Simulation summary

hafnium phosphide HfP2 (Pnma) by DFT-r2SCAN -> volume 16.4 Å^3/atom
Ba8SnO6 (Cmcm) by DFT-r2SCAN -> G 25 GPa, elastic modulus 64 GPa
lanthanum scandium aluminum oxide La3Sc2Al3O12 (Ia-3d) by DFT-r2SCAN -> volume 12.9 Å^3/atom
intermetallic La3Ir2Zn (Pnma) by DFT-r2SCAN -> K0 61 GPa
CdInAsTe (Pmc21), start: r²SCAN by GW (G0W0@r2SCAN) -> calculated VBM–CBM gap 0.54 eV
palladium tungsten sulfide PdW18S35 (P3m1) by vdW-DF3-opt2 -> net magnetic moment μ 0.00 μB/atom
hafnium zinc gallium arsenide HfZnGa11As13 (P1) by r2SCAN+rVV10 -> net magnetic moment μ 0.00 μB/atom
CsBa2Sr(CN2)(N3)F4 (Cmme) by r2SCAN+rVV10 -> E_form -2.15 eV atom⁻¹
barium lanthanum nickel oxide BaLa2NiO5 (P-421m) by r2SCAN+U+rVV10 -> G 42 GPa, elastic modulus 112 GPa
VO2Cl (P4/n) by r2SCAN+rVV10 -> mass per unit volume 2.82 g/cm³, E_compound − E_competing phases 43 meV/atom, crystal binding energy relative to isolated atoms 5.11 eV atom⁻¹; vs lab value: VO2Cl (phase not stated): density 2.29 g/cm³ (293 K, pycnometry)
Zr24Ti8InPb18C16As (P3m1) by DFT-r2SCAN -> E_form -0.69 eV atom⁻¹
brownmillerite Ca2MnGaO5 (Ima2), neutral oxygen-site vacancy (V_O), O-rich conditions by DFT-r2SCAN -> energy of formation 4.12 eV